Computed values

[optPBE-vdW] barium calcium lead sulfide Ba2CaPbS4 (P2/m): lowest optical phonon frequency at Γ (imaginary shown as negative) = 45.44 cm^-1
[hybrid DFT (HSE06)] Zn3PbSSe3 (P3m1), with the lattice vectors of CdZn3SSe3: ⟨d_NN⟩ = 2.431 Å, avg. NN distance at the Pb site (4 neighbors) = 2.840 Å
[DFT (r2SCAN)] lead(II) zirconate (R-3c) (remark: doubtful: two programs disagree under PBEsol): calculated VBM–CBM gap = 3.20 eV
[hybrid DFT (HSE06)] titanium zirconium tungsten carbide Ti2Zr3WC3 (P3m1): heat of formation = -0.56 eV/atom
[DFT (PBEsol)] zirconium tin oxide ZrSn2O6 (P-31m) (remark: without LO-TO splitting): highest Γ-point phonon frequency = 697 cm^-1
[BLYP] barium vanadium nitride BaVN3 (Cmcm), pressurized to 16 GPa: N(E) within ~0.2 eV of E_F = 0.175 states/eV per atom
[MACE-MPA-0 (machine-learned potential)] Ta-Pt-Cu-Al compound TaPtCuAl (F-43m): lowest optical phonon frequency at Γ (imaginary shown as negative) = 88.49 cm^-1
[hybrid DFT (HSE06)] palladium platinum fluoride PdPtF6 (R-3), -0.5% [0001] uniaxial strain (remark: doubtful: it relaxed to a cell whose proportions differ from the given one's by over 8%): calculated VBM–CBM gap = 0.00 eV